Calculated properties

Formula	Space group	Functional	V/N [Å³/atom]
tetragonal ordered HgS0.5Se0.5	P-4m2	r²SCAN	27.8